As1 In3 N2 (Cm), point defect V(N)⁰ (site 4 of 4), 36-atom simulation cell, with respect to the elemental phases
functional: rMS-RPBEl
remark: doubtful: it includes the strain energy of another functional's geometry
formation energy E_f: 0.61 eV

Ga1 Nb1 O4 (I41md), (110) face, 4.6 Å thick
functional: PBEsol
ionization energy: 7.94 eV

FeNi5Ga2 (I4/mmm), (100) surface, 7.3 Å film
functional: r2SCAN
calculated energy band gap: 0.00 eV

D022 VAl3 (I4/mmm), point defect Hf(Al) (site 2 of 2), 1 out of 27
functional: HSE06
substitution energy: 1.52 eV

As2 Ga6 P3 Sb1 (Pmm2), point defect V(Ga)⁰ (site 1 of 6), supercell size: 24 atoms
functional: r2SCAN
remark: doubtful: the moment doesn't fit the electron count, so bands are partly filled on this k-mesh
calculated widest DOS gap near the Fermi level EF: 0.620 eV
calculated HOMO-LUMO gap: 0.000 eV

Ni2 O7 P2 (C2/m), (110) face, 5.0 Å thick
functional: HSE06
remark: not the ground state
ionization energy: 8.23 eV

CuCd2GaTe4 (I-42m)
functional: r2SCAN+D3(BJ)
remark: doubtful: it includes the strain energy of another functional's geometry
formation energy: -0.39 eV per atom

Rh3NiGa2 (P4/mmm), (110) surface, 4.2 Å film
functional: PBEsol
work function Φ: 4.92 eV